Computed values

Sc5In2N7 [C2/m], C2/m site ordering, fraction of unlike pairs = 33%
functional: HSEsol
remark: doubtful: it includes the strain energy of another functional's geometry
energy relative to the C2/m order with 38% unlike pairs: 0.475 meV/atom